DFT results

With r2SCAN+rVV10//rev-vdW-DF2, we obtain for the elementary step CH3CH2CH2CH* + * → CH3CH2CH2C* + H* on Co(0001) (remark: not checked against measurements) a reaction energy (each species adsorbed separately) of -0.47 eV.
Calculations on SiCl2N(CH3)2(ads) → SiClN(CH3)2(ads) + Cl(ads) on Si-terminated C54-phase TiSi2(111) with optB88-vdW//rev-vdW-DF2 (remark: not checked against measurements) yield a reaction energy (each species adsorbed separately) of 0.43 eV.
Calculations on the reaction O-H* + Hf(MeCp)2Me(OMe) → O-Hf(MeCp)2Me* + MeOH (Hf(MeCp)2Me(OMe) = methoxo(methyl)bis(methylcyclopentadienyl)hafnium) at a full inhibitor layer of acetylacetone (enol) (bound by Hacac + OH* → C5H7O2* + H2O; 3.3 per nm²), less one molecule per cell, on amorphous HfO2 with 6.7 OH per nm² (1.19 nm² cell) with optB88-vdW//r2SCAN+rVV10 (remark: not checked against measurements; a surface atom is drawn up, over an unknown barrier; one patch of a glass that a learned potential made) yield a reaction energy (from the separated reactants to the separated products) of 0.33 eV.
With rev-vdW-DF2, we obtain for the elementary step N(CH3)3* + * → CH3N(CH2)CH3* + H* on Cu(111) (remark: not checked against measurements) a reaction energy (each species adsorbed separately) of 0.75 eV.